Simulation summary

When the etch step (*Si)SiCl3 → *SiCl + SiCl2(g) (SiCl2 leaving; once the site has reacted with 2 Cl2) on Si(100) 2×1 with both atoms of every dimer bearing one Cl (lateral cell area of 1.18 nm²) is calculated with r²SCAN+rVV10 (remark: includes the strain of a crowded layer), the ZPE correction to E_a is -0.03 eV and the zero-point correction to the reaction energy to the separated products is -0.06 eV.

We ran r²SCAN+rVV10 on the reaction Hf-O-H* + LaCp3 → Hf-O-La(C5H5)2* + CpH (next cycle's ligand exchange; following O-H* + HfCl4 → O-HfCl3* + HCl and then O-HfCl3* + H2O → O-HfCl2(OH)* + HCl and then O-HfCl2(OH)* + H2O → O-HfCl(OH)2* + HCl and then O-HfCl(OH)2* + H2O → O-Hf(OH)3* + HCl; the grafted Hf is bonded to one O and one OH of the surface) on hydroxylated α-cristobalite SiO2(101) with 4.9 single silanols per nm² (1.63 nm² slab cell) and found that its zero-point vibrational energy (ZPVE) correction to the barrier height, measured from the adsorbed state is -0.12 eV, its zero-point vibrational energy (ZPVE) correction to the TS energy, relative to the separated reactants is -0.08 eV, its zero-point vibrational contribution to ΔE_ads in the pre-reaction state is 0.04 eV and its difference in zero-point energy between the separated products and the separated reactants (products minus reactants) is 0.00 eV.

When the reaction Cl* + H* → HCl(g) (recombinative desorption) at neighbouring atoms of two dimers in one row (Si-Cl and Si-H) on otherwise clean 1 ML Si/Ge(001)-(2×1) (2.56 nm² slab cell) is calculated with r²SCAN+rVV10 (remark: the saddle may be that of another motion), the ΔE_ZPE of activation is -0.05 eV.

When the reaction aniline → NHPh* + H* (dissociative adsorption) on clean W(110) (1.13 nm² slab cell) is calculated with r²SCAN+rVV10, the zero-point vibrational energy (ZPVE) correction to the barrier height, measured from the adsorbed state is -0.20 eV, the zero-point vibrational energy (ZPVE) correction to the TS energy, relative to the separated reactants is -0.26 eV, the zero-point vibrational contribution to ΔE_ads in the pre-reaction state is -0.06 eV and the zero-point correction to ΔE_rxn, from the separated reactants to the product is -0.22 eV.

We ran r²SCAN+rVV10 on the ligand transfer F* + Si(CH3)4 → CH3* + SiF(CH3)3, which hands CH3 to a top Ga atom (originally bonded to 3 F and 2 O) on surface-fluorinated β-Ga2O3(010), 11.6 F nm⁻² (lateral cell area of 1.37 nm²) (remark: the surface is metastable, as it has a lower form) and found that its ΔZPE of activation from the adsorbed state is -0.02 eV, its ZPE correction to E_TS (referenced to separated reactants) is 0.00 eV and its change in zero-point energy on adsorption, before reaction is 0.02 eV.

When the reaction SiCl2(g) + CH3* → CH2(SiHCl2)* (insertion in a surface bond) at a surface C atom at a step's edge on otherwise H-covered 4H-SiC(0001) with bilayer steps (a neighbouring C bears H, 2.62 nm² cell) is calculated with r²SCAN+rVV10, the zero-point vibrational energy (ZPVE) correction to the barrier height, measured from the adsorbed state is -0.12 eV, the zero-point vibrational energy (ZPVE) correction to the TS energy, relative to the separated reactants is -0.10 eV, the zero-point vibrational contribution to ΔE_ads in the pre-reaction state is 0.03 eV and the zero-point correction to ΔE_rxn, from the separated reactants to the product is -0.01 eV.

When the etch step (*Ge)(*GeH)2GeH + H2O(g) + H2O(g) → (*Ge)(*GeH)2Ge(OH) + H2(g) + H2O(g) (H2O replacing H, with a second H2O as the proton's relay) on Ge(110), with one H on each top Ge atom (1.36 nm² cell) is calculated with r²SCAN+rVV10, the ZPE correction to E_a (adsorbed state → TS) is -0.11 eV, the zero-point vibrational energy (ZPVE) contribution to the transition state energy relative to isolated reactants is 0.01 eV, the zero-point correction ΔE_ZPE to the adsorption energy of the co-adsorbed reactant pair is 0.12 eV and the zero-point correction ΔE_ZPE to the energy of reaction from isolated reactants to isolated products is -0.15 eV.

We ran r²SCAN+rVV10 on the ligand transfer F* + Al(C2H5)3 → C2H5* + AlF(C2H5)2, which hands C2H5 to a top Hf atom (originally bonded to 5 F and 3 O) on fluorinated monoclinic HfO2(-111), with 18.3 F per nm² (1.31 nm² cell) (remark: the starting site has a lower form; the surface is metastable, as it has a lower form) and found that its ΔZPE of activation from the adsorbed state is 0.02 eV, its ZPE correction to E_TS (referenced to separated reactants) is 0.05 eV, its change in zero-point energy on adsorption, before reaction is 0.03 eV and its reaction ZPE change, ΔZPE_rxn (separated products minus separated reactants) is 0.02 eV.

When the reaction O-H* + ZnEt2 → O-ZnEt* + C2H6 (first ligand exchange) on OH-terminated α-Al2O3(0001) with a bridging-OH coverage of 15.3 per nm² (1.37 nm² slab cell) is calculated with r²SCAN+rVV10, the zero-point vibrational energy (ZPVE) correction to the barrier height, measured from the adsorbed state is -0.12 eV, the zero-point vibrational energy (ZPVE) correction to the TS energy, relative to the separated reactants is -0.12 eV, the zero-point vibrational contribution to ΔE_ads in the pre-reaction state is 0.01 eV and the difference in zero-point energy between the separated products and the separated reactants (products minus reactants) is -0.02 eV.